Computed values

Q: What does r2SCAN give for 10H-zinc sulphide (-1.5% uniaxial strain along [11-20], other dimensions held)?
A: The mean nearest-neighbour (NN) spacing is 2.319 Å, the min. S–1NN distance is 2.319 Å and the longest S–neighbour distance in the first coordination sphere is 2.330 Å.

Q: What does PBEsol give for SnSi3 in Fmm2 (+1.8% shear strain between [100] and [001])?
A: The mean nearest-neighbour (NN) spacing is 2.413 Å, the min. Sn–1NN distance is 2.542 Å and the longest Sn–neighbour distance in the first coordination sphere is 2.619 Å.

Q: What does PBEsol give for Hg6SSe2Te3 in P3m1 (on the lattice of Cd6SSe2Te3)?
A: The mean nearest-neighbour (NN) spacing is 2.648 Å and the avg. NN distance at the Hg site (4 neighbors) is 2.701 Å.

Q: What does PBEsol give for MoCr3O8 in P2/m (-2.4% uniaxial strain along [001], other dimensions held)?
A: The mean nearest-neighbour (NN) spacing is 1.874 Å, the min. Mo–1NN distance is 1.888 Å and the longest Mo–neighbour distance in the first coordination sphere is 1.990 Å.

Q: What does rev-vdW-DF2 give for VSeTe in P-3m1 (on the lattice of MoSeTe)?
A: The mean nearest-neighbour (NN) spacing is 2.557 Å and the avg. NN distance at the V site (6 neighbors) is 2.595 Å.

Task: estimate the r2SCAN result for Hf3V2N5 in Immm (on the lattice of Ti3V2N5).
Answer: mean nearest-neighbour (NN) spacing 2.075 Å and avg. NN distance at the Hf site (6 neighbors) 2.104 Å

Task: estimate the r2SCAN result for Hf5N5O2 in C2/m (-1.5% uniaxial strain along [010], other dimensions held).
Answer: mean nearest-neighbour (NN) spacing 2.150 Å, min. Hf–1NN distance 2.100 Å and longest Hf–neighbour distance in the first coordination sphere 2.392 Å

Task: estimate the PBE result for Mg2TlInH6 in P4/mmm (+3.6% biaxial strain in the (100) plane, other dimensions held).
Answer: mean nearest-neighbour (NN) spacing 2.212 Å, min. In–1NN distance 2.874 Å and longest In–neighbour distance in the first coordination sphere 2.926 Å

Task: estimate the PBE result for In2GaAs2Sb in P-3m1 (-2.4% biaxial strain in the (0001) plane, other dimensions held).
Answer: mean nearest-neighbour (NN) spacing 2.789 Å, min. Ga–1NN distance 2.692 Å and longest Ga–neighbour distance in the first coordination sphere 2.692 Å

Q: What does PBE give for Na2ClBr in R-3m (+2% biaxial strain in the (10-10) plane, other dimensions held)?
A: The mean nearest-neighbour (NN) spacing is 2.922 Å, the min. Br–1NN distance is 3.000 Å and the longest Br–neighbour distance in the first coordination sphere is 3.024 Å.

Q: What does PBEsol give for 2H-SiC in P63mc (+3.38% shear strain between [0001] and [1-100])?
A: The mean nearest-neighbour (NN) spacing is 1.876 Å, the min. Si–1NN distance is 1.874 Å and the longest Si–neighbour distance in the first coordination sphere is 1.897 Å.

Q: What does rev-vdW-DF2 give for Hf4SSe7 in P3m1 (+2% biaxial strain in the (0001) plane, other dimensions held)?
A: The mean nearest-neighbour (NN) spacing is 2.674 Å, the min. S–1NN distance is 2.575 Å and the longest S–neighbour distance in the first coordination sphere is 2.575 Å.

Task: estimate the PBE result for Sr2TiSnO6 in Fm-3m (on the lattice of Ba2TiSnO6).
Answer: mean nearest-neighbour (NN) spacing 2.189 Å and avg. NN distance at the Sr site (12 neighbors) 2.899 Å

Task: estimate the PBEsol result for Cs2TeI6 in Fm-3m (+1.2% shear strain between [110] and [001]).
Answer: mean nearest-neighbour (NN) spacing 3.189 Å, min. Cs–1NN distance 4.086 Å and longest Cs–neighbour distance in the first coordination sphere 4.123 Å

Task: estimate the PBEsol result for pyrochlore cadmium pyroantimonate (+3% uniaxial strain along [001], other dimensions held).
Answer: mean nearest-neighbour (NN) spacing 2.067 Å, min. Cd–1NN distance 2.258 Å and longest Cd–neighbour distance in the first coordination sphere 2.258 Å

Task: estimate the PBE+D3(BJ) result for Ga2SeS in P-6m2.
Answer: mean nearest-neighbour (NN) spacing 2.417 Å, unit-cell edge length a 3.694 Å and avg. NN distance at the Ga site (4 neighbors) 2.428 Å